DFT results

With r2SCAN+rVV10, we obtain for C10H16Cl2N4O8 in P-1 an elastic constant (C45) of -2.4 GPa, an elastic constant (C46) of 0.6 GPa and an elastic constant (C56) of -0.9 GPa.

With r2SCAN+rVV10, we obtain for C16H24Mn2N2O10 in P-1 an elastic constant (C44) of 7.7 GPa, an elastic constant (C55) of 10.6 GPa, an elastic constant (C66) of 28.7 GPa, an elastic constant (C14) of 3.2 GPa, an elastic constant (C15) of 2.4 GPa and an elastic constant (C16) of -12.5 GPa.

With r2SCAN+U, we obtain for NaV2O4 in Pmmn, No. 59 a bulk over shear modulus of 2.02, a longitudinal sound speed of 6.16 km/s, a transverse sound speed of 3.36 km/s, a mean sound speed of 3.75 km/s, a Debye temperature of 489 K and a minimum lattice thermal conductivity of 1.4 W/(m K).

Calculations on Ca2CuAlO5 in Ima2, No. 46 with r2SCAN yield a states at the Fermi level of 0.033 per eV per atom.